HSE06, with r2SCAN's spin-orbit correction predicts that orthorhombic PPdS in Pbcn has a calculated band gap in the photodiode of 1.80 eV.